Formula & Symmetry & Method & Plasma frequency [eV] & Rms Fermi velocity [×10⁵ m/s] & Resistivity times mean free path [×10⁻¹⁶ Ω m²] & Lowest plasma frequency [eV] & Highest plasma frequency [eV] & Resistivity times mean free path along best axis [×10⁻¹⁶ Ω m²] \\
\hline
Ni3Pd3S8 & R-3m & r²SCAN & 2.71 & 3.26 & 23.7 & 2.65 & 2.83 & 22.5 \\
V$_{5}$Ta$_{5}$Si$_{6}$ & Amm2 & r²SCAN & 1.88 & 1.92 & 29.2 & 1.50 & 2.44 & 17.9 \\